band alignment in G0W0 (on r²SCAN's bands) run on Cd4TeSeS2 (I-4), (102) surface finished: quasiparticle ionisation energy (IE) from G_0W_0 = 6.77 eV, one-shot GW electron affinity at the most stable facet = 4.89 eV
band alignment in G0W0 (on r²SCAN's bands) run on cubic perovskite lead titanate (100) surface (remark: about 0.8 eV more on a face of like energy; the crystal distorts in a learned potential) finished: quasiparticle ionisation energy (IE) from G_0W_0 = 6.12 eV, EA (G0W0) = 3.16 eV, G0W0 hole injection barrier from silicon at the most stable surface = 0.18 eV [experiment: PbTiO3 (P4mm): ionisation energy = 6.9 eV (valence band maximum relative to vacuum)]
band alignment in G0W0 (on r²SCAN's bands) run on Sc2GeTe4 (0001) surface (No. 166) finished: quasiparticle ionisation energy (IE) from G_0W_0 = 5.87 eV, one-shot GW electron affinity at the most stable facet = 4.65 eV
band alignment in G0W0 (on r²SCAN's bands) run on SbSiTe3 (0001) surface (No. 148) finished: quasiparticle ionisation energy (IE) from G_0W_0 = 5.13 eV, EA (G0W0) = 4.29 eV
G₀W₀@r²SCAN, with the vacuum from r²SCAN run on La3YO6 (R-3), (21-34) surface finished: quasiparticle ionisation energy (IE) from G_0W_0 = 5.86 eV, EA (G0W0) = -0.27 eV
band alignment in G0W0 (on r²SCAN's bands) run on cesium tetrafluoroberyllate (001) surface (No. 62) finished: quasiparticle ionisation energy (IE) from G_0W_0 = 9.75 eV, one-shot GW electron affinity at the most stable facet = -1.81 eV
band alignment in G0W0 (on r²SCAN's bands) run on Zn4CdSe5 (1110) surface (No. 119) finished: quasiparticle ionisation energy (IE) from G_0W_0 = 6.83 eV, one-shot GW electron affinity at the most stable facet = 4.40 eV
band alignment in G0W0 (on r²SCAN's bands) run on NaMgSb (P4/nmm), (001) surface finished: quasiparticle ionisation energy (IE) from G_0W_0 = 3.91 eV, one-shot GW electron affinity at the most stable facet = 1.84 eV
band alignment in G0W0 (on r²SCAN's bands) run on ScBiO4 (100) surface (No. 109) finished: quasiparticle ionisation energy (IE) from G_0W_0 = 8.74 eV, one-shot GW electron affinity at the most stable facet = 7.20 eV
band alignment in G0W0 (on r²SCAN's bands) run on In2GeTe (110) surface (No. 122) finished: quasiparticle ionisation energy (IE) from G_0W_0 = 5.31 eV, EA (G0W0) = 4.87 eV, G0W0 driving force for photocatalytic hydrogen evolution at pH 7 = -0.84 eV, OER overpotential χ(O₂) supplied by the G₀W₀ valence band edge at pH 7 = 0.05 eV, limiting driving force for water splitting at pH 7 on the most stable surface (G0W0) = -0.84 eV
band alignment in G0W0 (on r²SCAN's bands) run on AgGaTe2 (I-42d), (110) surface finished: quasiparticle ionisation energy (IE) from G_0W_0 = 5.80 eV, one-shot GW electron affinity at the most stable facet = 4.39 eV
band alignment in G0W0 (on r²SCAN's bands) run on tetragonal calcium tungstate (001) surface finished: quasiparticle ionisation energy (IE) from G_0W_0 = 9.10 eV, one-shot GW electron affinity at the most stable facet = 2.57 eV
band alignment in G0W0 (on r²SCAN's bands) run on iridium trifluoride (01-12) surface (No. 167), atoms: as cut finished: quasiparticle ionisation energy (IE) from G_0W_0 = 9.24 eV, EA (G0W0) = 5.73 eV
band alignment in G0W0 (on r²SCAN's bands) run on yellow thallium iodide (010) surface (remark: about 0.3 eV more on a face of like energy) finished: quasiparticle ionisation energy (IE) from G_0W_0 = 6.23 eV, one-shot GW electron affinity at the most stable facet = 2.98 eV [experiment: TlI (Cmcm): ionisation energy = 5.6 eV (photoelectric emission), electron affinity = 3 eV]
band alignment in G0W0 (on r²SCAN's bands) run on BeCdS2 (010) surface (No. 33) finished: quasiparticle ionisation energy (IE) from G_0W_0 = 7.49 eV, one-shot GW electron affinity at the most stable facet = 3.42 eV
band alignment in G0W0 (on r²SCAN's bands) run on Bi4GeTe7 (0001) surface (No. 164) finished: quasiparticle ionisation energy (IE) from G_0W_0 = 5.66 eV, one-shot GW electron affinity at the most stable facet = 4.62 eV